A surface Rh atom (bonded to H and 9 Rh; level with the adsorbate-free surface's top heavy atom; one of 2 alike) beside reacted SiH(NMe2)3 (split into C6H18N3Si (on Rh) and H (on Rh)) on bare Rh(111) slab (coverage = 1.01/nm2) was studied in r2SCAN on r2SCAN+rVV10 geometries (remark: other products may be lower), where its Bader charge of Rh (ground state) equals 0.00 e and its Bader charge of Rh (with the core hole, counting its charge) equals -0.12 e.
single Rh atom on freestanding 1H-MoS2 monolayer with one S vacancy in the top S layer (landing site when arriving from above) was studied in r2SCAN+rVV10, where its Bader charge of Rh equals -0.08 e, its Hirshfeld moment of Rh equals 0.83 μB, its net spin moment equals 1 μB and its shortest Rh-Mo distance equals 2.55 Å.